{"formula": "Sc₇WSi₁₆", "sg": "C2, No. 5", "case": "pair arrangement: intermediate", "xc": "BEEF-vdW", "density of states within about 0.4 eV of the Fermi level [states/eV per atom]": 0.330}
{"formula": "Bi2O2Te", "sg": "I4/mmm", "case": "Cu substituting for Bi, 1 in 10", "xc": "HSE06", "density of states within about 0.4 eV of the Fermi level [states/eV per atom]": 0.130, "spin polarisation near the Fermi level [%]": -0.83, "net spin moment of the cell [μB]": 1.028, "largest spin moment on one atom [μB]": 0.721}
{"formula": "NbW₃S₄Se₄", "sg": "P6̄m2, No. 187", "case": "neutral Se vacancy (site 1 of 2), 36 atoms per supercell", "xc": "rev-vdW-DF2", "density of states within about 0.4 eV of the Fermi level [states/eV per atom]": 0.275}
{"formula": "HfV₃Ga₂N₂", "sg": "P3m1, No. 156", "xc": "HSE06", "density of states within about 0.4 eV of the Fermi level [states/eV per atom]": 0.453}
{"formula": "Rb₄PtP₂", "sg": "C2/m, No. 12", "xc": "WC", "density of states within about 0.4 eV of the Fermi level [states/eV per atom]": 0.706}
{"formula": "Sc₃S₄", "sg": "P1̄, No. 2", "xc": "r2SCAN", "density of states within about 0.4 eV of the Fermi level [states/eV per atom]": 0.304}
{"formula": "PtNiAl₂", "sg": "I4̄m2, No. 119", "xc": "TM", "density of states within about 0.4 eV of the Fermi level [states/eV per atom]": 0.271}
{"formula": "Sc2BiSe", "sg": "R3m", "case": "neutral Sc vacancy (site 2 of 2), 28-atom cell", "xc": "PBEsol", "density of states within about 0.4 eV of the Fermi level [states/eV per atom]": 0.662}
{"formula": "Mg₅La₂Y", "sg": "C2/m, No. 12", "xc": "sX-LDA", "density of states within about 0.4 eV of the Fermi level [states/eV per atom]": 0.783}
{"formula": "CsCl-type RhIn", "sg": "Pm-3m", "case": "Mn substituting for Rh, 1 in 16", "xc": "vdW-DF", "density of states within about 0.4 eV of the Fermi level [states/eV per atom]": 0.476}
{"formula": "ZrNi4In", "sg": "F-43m", "case": "Au substituting for Ni, 1 in 16", "xc": "HISS", "density of states within about 0.4 eV of the Fermi level [states/eV per atom]": 0.553}
{"formula": "Hf₆CN", "sg": "P3̄1c, No. 163", "xc": "PBEsol", "density of states within about 0.4 eV of the Fermi level [states/eV per atom]": 0.743, "shear modulus (Hill average) [GPa]": 75.24, "Young's modulus (Hill average) [GPa]": 194.0, "elastic constant C11 [GPa]": 248.6, "elastic constant C12 [GPa]": 109.3, "elastic constant C13 [GPa]": 97.63}